According to optB86b-vdW, a neutral W monovacancy (next to 5 S and 1 Se) in monoclinic NbW$_3$S$_5$Se$_3$ in Cm (cell size N$_{atoms}$ = 24) (remark: doubtful) has an electronic density of states near the Fermi level (within about 0.4 eV) of 0.447 states/eV per atom.

At the PBE level, a slab cut parallel to the (11$\bar{2}$0) plane of InGaAlAs$_3$ (~8 Å thick, indexed on the ordered crystal's axes, outermost As replaced by N) shows an ionization energy of 4.97 eV.

At the PBE level, the (11$\bar{2}$0) face of trigonal magnesium silicon nitride in P3m1 (4.7 Å slab) shows an E$_{surf}$ of 1.20 J m-2.

According to PBEsol, the (100) face of tetragonal Ca$_2$Au$_2$Pb in P4/mbm (11.9 Å slab) (remark: doubtful) has an electronic density of states near the Fermi level (within about 0.2 eV) of 0.496 states/eV per atom.